Computed values

PbSi5C3Ge3 (space group P3m1, no. 156); PBEsol; DOS near E_F (about ±0.4 eV): 0.119 states/eV per atom